DFT results

When Zr replacing Ti (site 2 of 2) in Ti2NbVO8 (P1) (sublattice concentration 1/6) is calculated with DFT-LDA, the lattice parameter along the a axis is 3.770 Å, the cell length b is 6.455 Å, the c lattice constant is 6.513 Å, the avg. dopant–NN distance (6 neighbors) is 2.079 Å and the volume change per atom is 2.124 %.